Relaxed structures from a DFT study of these cases:
- an O dangling bond (backed by two Hf) with F in place of the O near the interface of amorphous HfO2 on monolayer WS2
- an O dangling bond (backed by two Hf) near the interface of amorphous HfO2 on monolayer WS2

They can include metastable forms and reference structures, such as a clean host or a free molecule. Learned potentials proposed many of the starting structures, and made any amorphous part.

A periodic cell (H7Hf46O96S32W16, charge -1), relaxed in HSE06+D3(BJ):
197
Lattice="12.6808 0 0 0 10.9819 0 0 0 19.6542" pbc="T T T"
S 1.28 1.393 1.522
S 4.439 1.396 1.516
S 7.612 1.395 1.503
S 10.801 1.402 1.536
S 2.857 4.133 1.536
S 6.025 4.135 1.507
S 9.217 4.127 1.518
S 12.384 4.128 1.519
S 1.287 6.879 1.506
S 4.433 6.893 1.527
S 7.612 6.881 1.496
S 10.797 6.871 1.492
S 2.874 9.641 1.507
S 6.025 9.639 1.51
S 12.391 9.641 1.489
S 9.208 9.65 1.518
W 9.2 5.971 3.046
W 1.286 8.713 3.047
W 7.607 8.711 3.047
W 10.809 8.708 3.032
W 2.861 0.481 3.074
W 6.029 0.478 3.062
W 9.197 0.489 3.062
W 12.383 0.468 3.071
W 1.279 3.217 3.087
W 4.45 3.222 3.072
W 7.616 3.226 3.053
W 10.798 3.232 3.082
W 2.865 5.969 3.074
W 6.032 5.971 3.054
W 12.383 5.968 3.056
W 4.452 8.721 3.067
S 1.27 1.379 4.625
S 4.45 1.392 4.623
S 7.608 1.401 4.612
S 10.779 1.386 4.621
S 2.875 4.14 4.631
S 6.039 4.147 4.608
S 9.195 4.15 4.612
S 12.38 4.156 4.626
S 1.282 6.889 4.612
S 4.458 6.887 4.615
S 7.618 6.888 4.598
S 10.782 6.885 4.585
S 2.861 9.624 4.614
S 6.04 9.63 4.619
S 9.21 9.605 4.564
S 12.386 9.606 4.589
H 9.037 10.104 6.701
H 11.244 7.421 6.995
O 2.472 2.011 7.231
H 9.014 3.402 7.173
O 11.885 10.645 7.288
O 12.054 2.563 7.351
O 12.121 7.504 7.376
O 9.145 10.78 7.374
H 6.306 5.428 7.484
Hf 10.721 1.185 7.581
O 1.592 4.758 7.633
O 6.732 6.292 7.59
O 3.629 6.618 7.654
O 5.327 3.881 7.826
O 4.298 9.79 7.846
O 8.944 2.807 7.932
O 1.896 9.766 7.978
Hf 3.082 0.509 8.339
O 5.159 1.09 8.283
Hf 3.594 4.732 8.308
Hf 1.043 2.848 8.352
O 10.992 5 8.36
Hf 12.643 9.271 8.434
O 7.551 8.982 8.515
Hf 0.093 5.812 8.589
Hf 6.579 2.586 8.704
Hf 3.243 8.217 8.657
Hf 5.964 10.214 8.88
O 1.278 7.509 9.071
O 7.489 0.674 9.274
O 1.048 1.111 9.319
Hf 7.194 7.053 9.301
O 10.695 8.839 9.432
Hf 9.091 10.053 9.44
O 10.459 0.712 9.472
O 9.095 6.424 9.472
O 2.96 3.201 9.592
O 7.479 4.371 9.601
Hf 9.604 4.401 9.639
O 5.285 8.079 9.595
O 0.555 4.247 9.904
O 3.706 5.535 10.187
O 3.165 0.167 10.34
O 0.449 9.69 10.378
O 12.191 6.537 10.467
O 5.945 2.529 10.565
O 11.095 3.186 10.608
O 3.043 8.266 10.772
O 5.79 10.571 10.807
O 8.447 8.531 10.883
Hf 10.22 7.343 10.978
O 8.542 2.633 11.064
O 6.48 6.214 11.108
Hf 1.169 0.509 11.215
Hf 0.881 7.924 11.212
Hf 4.601 6.967 11.337
O 8.871 10.923 11.341
Hf 10.297 1.564 11.363
O 10.262 5.333 11.402
Hf 7.097 1.059 11.482
Hf 2.954 3.977 11.475
Hf 6.845 4.154 11.601
Hf 12.2 4.664 11.658
Hf 4.042 10.201 11.895
O 1.527 5.416 11.974
O 1.8 2.285 12.105
O 11.656 8.257 12.146
O 12.044 0.758 12.216
O 4.887 4.245 12.303
O 5.199 8.607 12.476
O 2.087 10.242 12.519
Hf 8.283 9.277 12.806
O 9.323 7.388 13.012
O 4.598 0.623 13.084
O 6.868 2.425 13.092
O 8.198 4.675 13.07
O 1.538 7.879 13.06
O 3.786 6.546 13.198
O 7.16 10.865 13.229
O 9.821 1.694 13.337
O 12.317 3.57 13.373
O 9.983 9.82 13.552
O 2.798 4.002 13.675
O 12.208 6.143 13.657
Hf 1.812 6.061 14.01
Hf 11.094 7.947 14.093
Hf 11.21 0.35 14.164
Hf 1.343 2.588 14.162
O 6.032 5.934 14.222
Hf 8.55 3.024 14.329
O 7.19 8.259 14.314
Hf 8.066 6.301 14.431
Hf 5.091 7.774 14.359
Hf 1.675 9.44 14.435
Hf 5.936 0.869 14.516
Hf 4.651 4.463 14.477
O 12.301 9.59 14.546
O 1.739 0.54 14.698
O 3.623 9.134 14.89
O 4.822 2.494 15.164
Hf 11.582 4.789 15.186
O 10.014 6.184 15.161
O 0.947 4.544 15.319
O 12.465 1.756 15.363
O 1.419 7.524 15.401
O 10.213 3.282 15.475
O 3.382 5.708 15.511
O 7.55 1.788 15.589
O 7.842 4.546 15.552
O 5.776 10.256 15.749
O 10.223 0.542 15.838
O 10.034 8.72 15.905
O 2.288 2.598 16.116
O 12.012 6.566 16.404
O 5.181 7.664 16.354
O 7.857 6.965 16.514
O 5.313 4.514 16.625
Hf 1.321 0.717 16.741
O 1.643 9.67 16.677
Hf 7.017 8.929 16.863
Hf 4.001 9.494 16.976
Hf 11.255 2.098 17.057
Hf 4.247 2.476 17.128
Hf 10.203 7.12 17.129
O 11.857 4.098 17.17
O 8.144 10.548 17.232
O 3.362 0.539 17.336
Hf 1.262 3.997 17.294
Hf 0.859 7.735 17.268
Hf 7.211 5.098 17.357
Hf 3.833 6.017 17.441
Hf 10.289 10.191 17.372
O 12.093 0.141 17.455
Hf 7.754 1.569 17.57
O 1.638 5.926 17.869
O 3.055 7.914 17.859
O 5.817 1.658 17.953
O 0.582 2.231 18.023
O 11.637 8.437 17.991
O 3.269 4.011 18.076
O 9.777 1.326 18.218
O 7.855 3.467 18.173
O 5.65 9.266 18.193
O 9.197 5.675 18.26
O 8.988 8.511 18.293
H 9.551 4.858 18.618
O 5.684 6.137 18.559
H 5.805 7.049 18.855
H 8.93 8.372 19.238

A periodic cell (H7Hf46O96S32W16, charge +1), relaxed in HSE06+D3(BJ):
197
Lattice="12.6808 0 0 0 10.9819 0 0 0 19.6542" pbc="T T T"
S 1.306 1.432 1.512
S 4.459 1.438 1.5
S 7.642 1.434 1.482
S 10.832 1.44 1.526
S 2.883 4.168 1.532
S 6.051 4.166 1.498
S 9.248 4.159 1.507
S 12.412 4.163 1.512
S 1.312 6.914 1.498
S 4.453 6.925 1.514
S 7.64 6.909 1.476
S 10.828 6.904 1.478
S 2.894 9.679 1.492
S 6.046 9.672 1.474
S 9.246 9.693 1.49
S 12.421 9.678 1.476
W 6.055 0.515 3.034
W 9.224 0.524 3.042
W 7.643 3.261 3.039
W 6.058 6.005 3.038
W 9.228 6.005 3.03
W 12.409 6.003 3.047
W 1.313 8.748 3.036
W 7.637 8.748 3.012
W 10.835 8.745 3.013
W 4.476 8.757 3.046
W 2.887 0.517 3.06
W 12.411 0.504 3.059
W 1.305 3.253 3.08
W 4.478 3.257 3.063
W 10.826 3.267 3.074
W 2.89 6.005 3.066
S 9.231 9.639 4.539
S 1.298 1.412 4.613
S 4.482 1.423 4.606
S 7.631 1.431 4.59
S 10.802 1.416 4.611
S 2.903 4.176 4.624
S 6.069 4.184 4.595
S 9.22 4.187 4.6
S 12.406 4.192 4.62
S 1.309 6.926 4.603
S 4.487 6.927 4.599
S 7.644 6.931 4.574
S 10.806 6.924 4.57
S 12.41 9.639 4.575
S 2.891 9.66 4.6
S 6.071 9.665 4.585
H 9.024 10.118 6.672
H 11.353 7.402 6.92
O 2.474 1.98 7.245
H 9.019 3.387 7.159
O 11.912 10.639 7.306
O 12.071 2.559 7.364
H 6.311 5.417 7.447
O 12.19 7.482 7.386
O 9.163 10.769 7.363
Hf 10.741 1.179 7.56
O 1.605 4.733 7.643
O 6.72 6.284 7.587
O 3.648 6.605 7.634
O 5.335 3.861 7.802
O 8.96 2.806 7.931
O 4.313 9.752 7.874
O 1.921 9.728 8.007
Hf 3.088 0.474 8.336
O 5.162 1.066 8.281
Hf 3.607 4.723 8.275
Hf 1.06 2.825 8.358
O 11.041 4.969 8.397
Hf 12.666 9.26 8.434
O 7.55 8.975 8.494
Hf 0.129 5.798 8.596
Hf 6.574 2.573 8.68
Hf 3.28 8.17 8.688
Hf 5.976 10.207 8.877
O 1.323 7.474 9.118
O 7.496 0.666 9.279
O 1.051 1.097 9.341
Hf 7.194 7.055 9.28
O 9.093 6.385 9.443
O 10.706 8.818 9.415
Hf 9.109 10.043 9.402
O 10.457 0.713 9.463
O 3.001 3.197 9.589
O 7.478 4.338 9.593
Hf 9.612 4.367 9.624
O 5.29 8.034 9.641
O 0.64 4.235 9.967
O 3.676 5.564 10.159
O 3.16 0.158 10.349
O 0.459 9.668 10.395
O 12.192 6.522 10.469
O 5.94 2.516 10.559
O 11.122 3.169 10.617
O 3.082 8.248 10.847
O 8.454 8.518 10.834
O 5.79 10.553 10.815
Hf 10.21 7.314 10.919
O 8.557 2.617 11.08
O 6.523 6.202 11.117
Hf 1.162 0.498 11.229
Hf 0.903 7.895 11.209
O 8.885 10.897 11.332
Hf 10.314 1.546 11.355
Hf 2.883 3.999 11.432
O 10.254 5.312 11.397
Hf 4.626 6.869 11.38
Hf 7.11 1.048 11.456
Hf 6.832 4.137 11.563
Hf 12.193 4.664 11.657
Hf 4.022 10.135 11.843
O 1.523 5.478 11.999
O 1.79 2.299 12.123
O 11.637 8.234 12.134
O 12.04 0.737 12.25
O 4.863 4.383 12.277
O 5.276 8.574 12.513
O 2.08 10.227 12.532
Hf 8.3 9.294 12.736
O 9.285 7.378 12.969
O 4.524 0.508 13.132
O 6.82 2.401 13.08
O 8.155 4.65 13.068
O 1.493 7.888 13.088
O 7.154 10.856 13.213
O 9.803 1.662 13.343
O 3.797 6.617 13.284
O 12.31 3.585 13.393
O 9.967 9.801 13.568
O 2.784 4.051 13.697
O 12.191 6.147 13.671
Hf 1.803 6.086 14.04
Hf 11.074 7.92 14.014
Hf 11.174 0.353 14.195
Hf 1.321 2.611 14.164
Hf 8.517 2.978 14.322
O 6.006 6.058 14.335
Hf 8.07 6.245 14.392
Hf 5.124 7.903 14.353
O 7.272 8.314 14.381
Hf 1.587 9.45 14.42
Hf 5.893 0.871 14.473
Hf 4.627 4.534 14.481
O 12.229 9.548 14.617
O 1.673 0.536 14.699
O 3.548 9.063 14.934
O 4.789 2.523 15.118
O 9.999 6.226 15.143
Hf 11.557 4.798 15.194
O 0.927 4.571 15.348
O 12.43 1.769 15.38
O 1.361 7.538 15.425
O 10.178 3.29 15.465
O 7.789 4.507 15.528
O 7.529 1.753 15.594
O 3.399 5.79 15.584
O 5.765 10.172 15.662
O 10.186 0.516 15.875
O 9.647 8.787 16.012
O 2.248 2.601 16.131
O 11.957 6.573 16.444
O 7.862 6.889 16.489
Hf 7.43 8.93 16.463
O 5.257 4.48 16.639
O 5.317 7.784 16.581
Hf 1.261 0.744 16.744
O 1.639 9.686 16.682
Hf 3.84 9.549 16.878
Hf 11.211 2.116 17.067
Hf 4.223 2.504 17.085
Hf 10.133 7.133 17.141
O 11.81 4.109 17.174
O 3.341 0.527 17.295
Hf 1.199 4.001 17.319
Hf 0.805 7.735 17.275
Hf 7.188 5.063 17.357
O 8.07 10.56 17.361
O 12.071 0.16 17.468
Hf 3.754 5.937 17.546
Hf 10.255 10.238 17.482
Hf 7.707 1.578 17.585
O 5.706 8.615 17.711
O 3.061 7.922 17.814
O 5.759 1.61 17.899
O 1.592 5.935 17.912
O 11.563 8.512 17.907
O 0.531 2.242 18.031
O 3.205 3.99 18.096
O 9.751 1.319 18.235
O 7.811 3.455 18.201
O 9.175 5.654 18.232
O 8.932 8.476 18.328
O 5.646 6.016 18.568
H 9.551 4.898 18.687
H 5.835 6.87 18.969
H 8.654 8.286 19.224

A periodic cell (FH7Hf46O95S32W16), relaxed in r2SCAN+rVV10:
197
Lattice="12.6808 0 0 0 10.9819 0 0 0 19.6542" pbc="T T T"
S 1.345 1.383 1.524
S 4.493 1.388 1.521
S 7.666 1.383 1.489
S 10.865 1.389 1.522
S 2.919 4.122 1.545
S 6.079 4.123 1.505
S 9.277 4.111 1.503
S 12.452 4.116 1.513
S 1.351 6.869 1.508
S 4.486 6.886 1.538
S 7.668 6.87 1.485
S 10.861 6.858 1.475
S 2.935 9.633 1.514
S 6.08 9.627 1.509
S 9.273 9.64 1.497
S 12.459 9.628 1.481
W 9.262 5.958 3.041
W 7.672 8.702 3.048
W 10.871 8.696 3.029
W 2.92 0.47 3.095
W 6.088 0.47 3.072
W 9.257 0.477 3.058
W 12.442 0.456 3.077
W 1.339 3.206 3.105
W 4.511 3.211 3.093
W 7.676 3.214 3.055
W 10.859 3.22 3.083
W 2.923 5.957 3.096
W 6.093 5.96 3.067
W 12.443 5.956 3.063
W 1.348 8.701 3.063
W 4.511 8.712 3.088
S 7.673 1.39 4.628
S 10.831 1.374 4.636
S 6.108 4.136 4.634
S 9.257 4.14 4.625
S 12.433 4.146 4.649
S 1.336 6.877 4.644
S 4.523 6.875 4.647
S 7.687 6.879 4.613
S 10.837 6.872 4.595
S 2.919 9.612 4.65
S 6.109 9.62 4.642
S 9.275 9.595 4.574
S 12.44 9.593 4.609
S 1.32 1.365 4.653
S 4.513 1.38 4.656
S 2.935 4.128 4.669
H 8.995 10.1 6.708
H 11.218 7.441 7.017
O 2.47 2.042 7.245
H 8.991 3.409 7.179
O 11.87 10.658 7.288
O 12.034 2.575 7.351
H 6.273 5.426 7.442
O 12.103 7.517 7.394
O 9.12 10.784 7.375
Hf 10.695 1.195 7.572
O 1.569 4.767 7.628
O 6.687 6.299 7.566
O 3.619 6.624 7.642
O 5.307 3.876 7.805
O 4.286 9.794 7.84
O 8.917 2.811 7.943
O 1.883 9.78 7.988
Hf 3.078 0.524 8.343
O 5.148 1.093 8.285
Hf 3.574 4.731 8.286
Hf 1.017 2.856 8.357
O 10.989 4.984 8.364
Hf 12.629 9.29 8.436
O 7.542 8.969 8.502
Hf 0.081 5.822 8.587
Hf 6.568 2.59 8.683
Hf 3.232 8.22 8.656
Hf 5.955 10.203 8.874
O 1.275 7.511 9.082
O 7.476 0.674 9.277
O 1.018 1.116 9.319
Hf 7.18 7.032 9.279
O 9.093 6.435 9.446
O 10.679 8.848 9.44
Hf 9.07 10.057 9.436
O 10.441 0.719 9.47
O 2.958 3.202 9.599
O 7.45 4.409 9.582
Hf 9.582 4.402 9.635
O 5.276 8.085 9.595
O 0.571 4.261 9.926
O 3.682 5.56 10.169
O 3.149 0.187 10.347
O 0.426 9.702 10.389
O 5.925 2.539 10.548
O 12.16 6.548 10.465
O 11.096 3.193 10.605
O 3.037 8.295 10.789
O 5.771 10.564 10.811
O 8.416 8.54 10.882
O 8.53 2.653 11.039
Hf 10.188 7.356 10.971
O 6.481 6.225 11.118
Hf 1.149 0.529 11.216
Hf 0.859 7.93 11.204
Hf 4.6 6.972 11.32
O 8.849 10.929 11.349
Hf 10.285 1.571 11.351
O 10.228 5.341 11.406
Hf 7.075 1.067 11.463
Hf 2.912 4.007 11.455
Hf 6.825 4.164 11.581
Hf 12.173 4.68 11.658
Hf 4.017 10.184 11.885
O 1.49 5.453 11.98
O 1.771 2.315 12.115
O 12.026 0.767 12.229
O 11.617 8.263 12.161
O 4.857 4.256 12.293
O 5.212 8.597 12.527
O 2.058 10.256 12.524
Hf 8.246 9.303 12.798
O 9.258 7.398 13.022
O 4.526 0.621 13.088
O 6.832 2.438 13.074
O 8.185 4.674 13.056
O 3.728 6.553 13.147
O 1.495 7.903 13.064
O 7.116 10.879 13.228
O 9.791 1.697 13.331
O 12.287 3.589 13.394
O 9.945 9.835 13.554
O 2.763 4.044 13.706
O 12.176 6.157 13.661
Hf 1.776 6.088 14.011
Hf 11.046 7.94 14.1
Hf 11.174 0.366 14.17
Hf 1.312 2.611 14.168
O 6.011 5.958 14.187
Hf 8.516 3.013 14.319
Hf 8.04 6.285 14.41
Hf 4.988 7.732 14.369
O 7.17 8.332 14.441
Hf 1.602 9.469 14.417
Hf 5.88 0.896 14.496
Hf 4.63 4.473 14.453
O 12.241 9.586 14.601
O 1.692 0.563 14.698
O 3.561 9.132 14.886
O 4.767 2.518 15.15
Hf 11.55 4.789 15.184
O 9.977 6.163 15.156
O 12.426 1.789 15.384
O 0.93 4.593 15.35
O 1.391 7.553 15.408
O 10.171 3.281 15.488
O 7.787 4.529 15.524
O 3.456 5.875 15.479
O 7.503 1.795 15.584
O 10.177 0.553 15.839
O 5.694 10.336 15.77
O 9.875 8.713 15.904
O 2.241 2.625 16.138
O 11.97 6.618 16.375
O 5.249 7.801 16.385
O 7.842 6.912 16.494
O 5.278 4.524 16.611
Hf 7.101 8.876 16.6
O 1.647 9.697 16.679
Hf 1.267 0.751 16.75
Hf 3.914 9.558 16.885
Hf 11.193 2.114 17.069
Hf 4.214 2.513 17.121
Hf 10.15 7.118 17.128
O 11.802 4.134 17.183
O 8.079 10.526 17.152
O 3.333 0.566 17.326
Hf 1.208 4.024 17.319
Hf 0.812 7.768 17.261
O 12.06 0.144 17.437
Hf 7.203 5.054 17.351
Hf 10.239 10.2 17.385
Hf 3.811 6.037 17.459
Hf 7.699 1.532 17.559
O 3.096 7.958 17.849
O 1.612 5.976 17.855
O 5.771 1.685 17.969
O 0.521 2.253 18.04
O 11.569 8.474 17.964
O 7.893 3.429 18.134
O 3.229 4.057 18.067
O 9.73 1.255 18.228
F 5.689 9.408 18.159
O 9.156 5.679 18.27
O 8.894 8.506 18.264
O 5.677 6.078 18.537
H 9.537 4.882 18.658
H 5.852 6.822 19.123
H 8.757 8.315 19.197

A periodic cell (FH7Hf46O95S32W16), relaxed in HSE06+D3(BJ):
197
Lattice="12.6808 0 0 0 10.9819 0 0 0 19.6542" pbc="T T T"
S 1.268 1.356 1.534
S 4.423 1.359 1.529
S 7.599 1.358 1.513
S 10.788 1.364 1.545
S 2.844 4.094 1.547
S 6.012 4.097 1.52
S 9.204 4.091 1.526
S 12.373 4.093 1.528
S 1.274 6.844 1.517
S 7.6 6.848 1.509
S 10.785 6.837 1.502
S 4.418 6.858 1.542
S 2.859 9.606 1.522
S 6.011 9.6 1.524
S 9.195 9.612 1.53
S 12.378 9.604 1.502
W 10.796 8.672 3.044
W 2.847 0.444 3.088
W 6.015 0.443 3.073
W 12.37 0.432 3.082
W 9.183 0.452 3.072
W 1.266 3.18 3.097
W 4.437 3.185 3.084
W 7.604 3.189 3.062
W 10.786 3.197 3.089
W 2.849 5.93 3.084
W 6.02 5.933 3.067
W 9.189 5.934 3.054
W 12.37 5.932 3.066
W 1.273 8.676 3.06
W 4.436 8.685 3.083
W 7.595 8.675 3.06
S 1.256 1.343 4.638
S 4.438 1.355 4.636
S 7.595 1.365 4.621
S 10.765 1.353 4.628
S 2.86 4.104 4.642
S 6.028 4.108 4.62
S 9.184 4.114 4.62
S 12.367 4.12 4.634
S 4.443 6.848 4.627
S 10.769 6.847 4.595
S 1.269 6.851 4.624
S 7.607 6.85 4.609
S 2.846 9.587 4.629
S 6.027 9.594 4.63
S 9.198 9.57 4.577
S 12.372 9.57 4.601
H 9.027 10.115 6.7
H 11.263 7.449 6.969
O 2.476 2.046 7.243
H 9.002 3.413 7.162
O 11.88 10.669 7.283
O 12.044 2.581 7.355
O 12.13 7.532 7.374
O 9.138 10.79 7.373
H 6.291 5.439 7.471
Hf 10.709 1.204 7.57
O 1.588 4.78 7.637
O 6.719 6.302 7.579
O 3.625 6.635 7.668
O 5.32 3.898 7.829
O 4.294 9.813 7.846
O 8.937 2.823 7.926
O 1.893 9.795 7.981
Hf 3.082 0.537 8.341
O 5.16 1.107 8.285
Hf 3.587 4.747 8.312
Hf 1.031 2.872 8.351
O 10.994 5.022 8.354
Hf 12.639 9.302 8.428
O 7.55 8.993 8.511
Hf 0.091 5.839 8.585
Hf 6.577 2.604 8.691
Hf 3.236 8.244 8.651
Hf 5.964 10.228 8.874
O 1.277 7.537 9.08
O 7.485 0.686 9.279
O 1.048 1.137 9.323
Hf 7.195 7.062 9.281
O 10.694 8.855 9.432
Hf 9.087 10.068 9.434
O 10.449 0.729 9.466
O 9.095 6.444 9.458
O 2.952 3.228 9.611
O 7.484 4.387 9.593
Hf 9.607 4.42 9.626
O 5.29 8.1 9.592
O 0.544 4.271 9.901
O 3.711 5.552 10.199
O 3.164 0.192 10.347
O 0.439 9.723 10.381
O 12.191 6.56 10.47
O 5.947 2.547 10.557
O 11.091 3.206 10.611
O 3.052 8.301 10.772
O 5.786 10.57 10.81
O 8.445 8.551 10.884
Hf 10.211 7.364 10.963
O 8.54 2.646 11.065
O 6.486 6.224 11.099
Hf 1.173 0.542 11.214
Hf 0.873 7.959 11.2
Hf 4.617 6.995 11.31
O 8.865 10.935 11.346
Hf 10.296 1.579 11.352
O 10.256 5.357 11.396
Hf 7.092 1.073 11.468
Hf 2.961 4.003 11.485
Hf 6.854 4.164 11.589
Hf 12.195 4.685 11.651
Hf 4.039 10.205 11.889
O 1.512 5.419 11.986
O 1.805 2.315 12.126
O 12.046 0.785 12.22
O 11.638 8.271 12.152
O 4.897 4.235 12.32
O 5.207 8.603 12.531
O 2.078 10.257 12.515
Hf 8.278 9.313 12.798
O 9.282 7.413 13.023
O 4.563 0.637 13.08
O 6.865 2.437 13.084
O 8.206 4.684 13.066
O 3.76 6.537 13.137
O 1.53 7.899 13.052
O 7.137 10.879 13.223
O 9.821 1.706 13.331
O 12.318 3.604 13.392
O 9.974 9.845 13.549
O 2.796 4.046 13.716
O 12.206 6.172 13.676
Hf 1.797 6.089 14.003
Hf 11.068 7.958 14.086
Hf 11.205 0.378 14.16
Hf 1.335 2.619 14.168
O 6.043 5.969 14.194
Hf 8.55 3.025 14.32
Hf 8.071 6.297 14.422
Hf 5.003 7.727 14.365
O 7.192 8.339 14.439
Hf 1.625 9.468 14.41
Hf 5.912 0.911 14.491
Hf 4.659 4.485 14.459
O 12.271 9.599 14.569
O 1.709 0.561 14.695
O 3.582 9.131 14.883
O 4.8 2.526 15.158
Hf 11.584 4.801 15.192
O 10.016 6.19 15.16
O 0.96 4.59 15.348
O 12.454 1.792 15.375
O 1.386 7.558 15.396
O 10.204 3.295 15.479
O 7.826 4.548 15.531
O 3.487 5.898 15.471
O 7.534 1.804 15.582
O 10.213 0.559 15.83
O 5.713 10.347 15.766
O 9.953 8.716 15.899
O 2.266 2.619 16.133
O 12.007 6.569 16.437
O 5.266 7.82 16.38
O 7.867 6.937 16.503
O 5.303 4.542 16.607
Hf 7.103 8.894 16.591
Hf 1.298 0.75 16.742
O 1.678 9.696 16.668
Hf 3.929 9.555 16.878
Hf 11.229 2.108 17.06
Hf 4.241 2.503 17.121
Hf 10.197 7.13 17.137
O 8.107 10.524 17.144
O 11.84 4.108 17.179
O 3.356 0.565 17.325
Hf 1.237 4.016 17.316
Hf 0.85 7.756 17.261
O 12.089 0.152 17.432
Hf 7.233 5.066 17.355
Hf 10.275 10.205 17.369
Hf 3.834 6.029 17.458
Hf 7.73 1.537 17.554
O 3.111 7.955 17.84
O 1.659 5.963 17.857
O 5.802 1.689 17.963
O 0.561 2.244 18.034
O 11.629 8.477 17.958
O 7.905 3.434 18.13
O 3.259 4.047 18.057
O 9.755 1.258 18.212
F 5.707 9.418 18.157
O 9.186 5.682 18.263
O 8.98 8.53 18.274
O 5.694 6.069 18.543
H 9.561 4.888 18.651
H 5.865 6.769 19.175
H 8.868 8.409 19.217
